[PW91] FeNiO2 (P4/mmm, tetragonal): magnetic moment per atom = 1.50 μB per atom
[GGA-PBEsol] LaAlGe, (110) thin film, ca. 8 Å thick, outermost aluminum exchanged for gallium: work function Φ = 3.59 eV
[r²SCAN] WSTe (P3m1, trigonal), neutral Te vacancy (V_Te) (site 3 of 4), 36-atom supercell, referenced to the pure elements (remark: doubtful: it includes the strain energy of another functional's geometry): energy of formation = 1.76 eV
[r²SCAN] Ga6TeSe2S3, 2D slab (remark: doubtful): VBM depth below vacuum = 6.34 eV